Calculated properties

- zinc blende Sn$_{0.5}$Ge$_{0.5}$: GFN1-xTB (tight binding) shear modulus (VRH average) 22.37 GPa, Young's modulus (Voigt–Reuss–Hill average) 60.20 GPa, total energy with respect to the Pmma structure 35.57 meV/atom, Hill-averaged Poisson ratio 0.345, empirically estimated Vickers hardness 3.378 GPa, v$_{L}$ (polycrystal) 4.107 km s⁻¹
- cubic In$_{3}$Te$_{4}$ (space group Fd$\bar{3}$m, No. 227): PET-MAD-S 1.6 (machine-learned potential) shear modulus (VRH average) 10.59 GPa, Young's modulus (Voigt–Reuss–Hill average) 29.17 GPa, elastic stiffness c11 47.00 GPa, elastic stiffness c12 36.09 GPa, elastic stiffness c44 16.48 GPa, Hill-averaged Poisson ratio 0.378
- InAlN2 (space group P3m1): r²SCAN shear modulus (VRH average) 81.89 GPa, Young's modulus (Voigt–Reuss–Hill average) 211.5 GPa, elastic stiffness c11 278.2 GPa, elastic stiffness c12 111.5 GPa, elastic stiffness c13 98.24 GPa
- rhombohedral RuMoN$_{2}$ (space group R$\bar{3}$m, No. 166): PET-MAD-S 1.6 (machine-learned potential) shear modulus (VRH average) 101.3 GPa, Young's modulus (Voigt–Reuss–Hill average) 271.4 GPa, elastic stiffness c11 456.4 GPa, elastic stiffness c12 264.1 GPa, elastic stiffness c13 196.2 GPa, elastic stiffness c33 359.7 GPa